formula; symmetry; functional; softest optical mode frequency at q = 0 (negative if unstable) [cm⁻¹]
MgPt2Al; I4/mmm; PBEsol; 73.19